Task: estimate the rev-vdW-DF2 result for the decomposition of surface-bound CH3CH(CH3)CH3 to surface-bound CH3C(CH3)CH3 and hydrogen adatom on Ru(10-15) (remark: not checked against measurements).
Answer: reaction energy (each species adsorbed separately) -0.25 eV

Q: What does r2SCAN+rVV10//rev-vdW-DF2 give for the reaction Rh(MeCp)(chd)* → Rh(cyclo[CH2CHCHCHCHCH])(MeCp)* + H* on Rh(211) (chd: 1,3-cyclohexadiene) (remark: this method puts whole depositions too far uphill; a bond is so stretched that an adsorbate may be little more than its pieces; the slab's lower magnetic state isn't used)?
A: The reaction energy (each species adsorbed separately) is -2.30 eV.

Task: estimate the optB88-vdW//r2SCAN+rVV10 result for the reaction HexSH → C6H13S* + H* (by S-H scission; HexSH = hexanethiol) on amorphous HfO2 film surface with an areal OH density of 6.7/nm² (1.19 nm² cell) (remark: not checked against measurements; one patch of a glass that a learned potential made; other bonds change too).
Answer: reaction energy (from the separated reactants to the adsorbed products) -0.96 eV

Task: estimate the r2SCAN+rVV10 result for the reaction H(g) + H* → H2(g) (abstraction by a radical) at a surface Si atom that is rebonded to a step on H-covered Si(001)-2×1 with rebonded SB steps (4.73 nm² cell) (remark: not checked against measurements).
Answer: reaction energy (from the separated reactants to the separated products) -1.16 eV, reaction energy (from the separated reactants to the adsorbed products, before desorption) -1.18 eV and desorption energy of the gaseous product 0.02 eV

Q: What does optB88-vdW//rev-vdW-DF2 give for the reaction Ti(CH3CH(CH3)O)4* → Ti(CH3CH(CH3)O)3(CH3C(CH3)O)* + H* on N/Ti-terminated TiN(100) (remark: this method puts whole depositions too far uphill)?
A: The reaction energy (each species adsorbed separately) is 1.30 eV.

Q: What does r2SCAN+rVV10 give for the reaction O-H* + TaCl5 → O-TaCl4* + HCl on methylated amorphous SiO2 with 2.8 × 10¹⁴ Si-CH3/cm² and 1.4 × 10¹⁴ OH/cm² (SiOCH model) (1.45 nm² cell) (remark: not checked against measurements; one patch of a glass that a learned potential made; the slab may have a lower form)?
A: The reaction energy (from the separated reactants to the adsorbed products) is -0.60 eV, the reaction energy (from the separated reactants to the separated products) is -0.38 eV and the desorption energy of the gaseous product is 0.22 eV.

Task: estimate the optB88-vdW//rev-vdW-DF2 result for the H2* + F* -> HF* + H* step on the Mo(111) slab (remark: not checked against measurements).
Answer: reaction energy (each species adsorbed separately) 0.69 eV

Task: estimate the RPBE//rev-vdW-DF2 result for the surface reaction Mo(NH2)F5(ads) → Mo(NH)F5(ads) + H(ads) on the Mo/N-terminated (001) plane of β-Mo2N (remark: this method puts whole depositions too far uphill).
Answer: reaction energy (each species adsorbed separately) 0.05 eV

Task: estimate the optB88-vdW//rev-vdW-DF2 result for the reaction CH2CNCH* → CHCNCH* + H* on Al/Ir-terminated IrAl(110) (remark: not checked against measurements).
Answer: reaction energy (each species adsorbed separately) -0.04 eV

Task: estimate the r2SCAN+rVV10//rev-vdW-DF2 result for the decomposition of surface-bound CH3NCH(O)O to surface-bound CH3NCHO and oxygen adatom on Cu(111) (remark: not checked against measurements).
Answer: reaction energy (each species adsorbed separately) -1.12 eV

Q: What does rev-vdW-DF2 give for surface decomposition of NbBr5* to NbBr4* + Br* on the Si termination of NbSi2(10-12) (remark: this method puts whole depositions too far uphill)?
A: The reaction energy (each species adsorbed separately) is -0.97 eV.

Task: estimate the RPBE//rev-vdW-DF2 result for the reaction star-C4* → CCC* + C* on Si-terminated C54-TiSi2(111) (star-C4: three bare carbon atoms around a fourth) (remark: not checked against measurements; the surface itself rearranges).
Answer: reaction energy (each species adsorbed separately) -0.01 eV